DFT results

compound; symmetry; functional; result
hexagonal Ti4GaAlC2; P-6m2; r²SCAN; Fermi-level density of states 0.31 per eV per atom
rhombohedral Y8Ge3SbTe4; R-3m; r2SCAN+rVV10; "occupied Sb 5s band center relative to the Fermi level -9.76 eV; 5p-projected electron count per Sb site in the occupied bands 3.9; occupied Sb 5p band center relative to the Fermi level -2.75 eV; 5s-projected electron count per Te site in the occupied bands 1.7; occupied Te 5s band center relative to the Fermi level -12.16 eV; 5p-projected electron count per Te site in the occupied bands 4.6"
triclinic AgCrTiS4; P1; r²SCAN; calculated lowest direct bandgap 0.83 eV
hexagonal Ti3Fe3Ge2Si; P-62m; r²SCAN; "⟨V_Bader⟩(Ti) 10.1 Å3; ⟨V_Bader⟩(Fe) 13.5 Å3; ⟨V_Bader⟩(Ge) 18.9 Å3; ⟨V_Bader⟩(Si) 14.8 Å3"
monoclinic GaSnIrS2; Cm; r²SCAN; "average partial charge on gallium by Bader partitioning 0.95 e; average partial charge on tin by Bader partitioning 1.12 e; average partial charge on iridium by Bader partitioning -0.40 e; average partial charge on sulfur by Bader partitioning -0.83 e"
monoclinic PdV2Se2S4; C2/m; r2SCAN+rVV10; "⟨V_Bader⟩(Pd) 17.0 Å3; ⟨V_Bader⟩(V) 8.6 Å3; ⟨V_Bader⟩(Se) 23.9 Å3; ⟨V_Bader⟩(S) 21.0 Å3"
hexagonal LaMg6Ag4; P-6m2; r²SCAN; mean atomic volume 21.6 Å³/atom
tetragonal CrPt6In; P4/mmm; r²SCAN; DOS at EF with SOC 1.10 per eV per atom
Y12Fe2In3; I4/mmm; r²SCAN; number of electrons per f.u. not assigned to any atom 0.50
orthorhombic Nb2PdPt; Cmmm; r²SCAN; "absolute value of the nuclear quadrupole coupling constant of palladium 39.7 MHz; highest pure quadrupole resonance frequency of palladium 11.6 MHz"
tetragonal Pt15AgZn4; P4/mmm; r²SCAN; DOS at EF with SOC 0.89 per eV per atom
Tl3CdNi2F9; P-3m1; r2SCAN+U shifted to the HSE06 gap; "threshold energy for direct absorption of 1 per micrometer 4.82 eV; calculated optical absorption onset relative to Eg 0.16 eV; threshold energy for direct absorption of 10 per micrometer 5.01 eV; α_direct at λ = 589 nm 0.00 per μm; ideal PCE at 0.5 μm absorber thickness (direct transitions only) 0.0 %"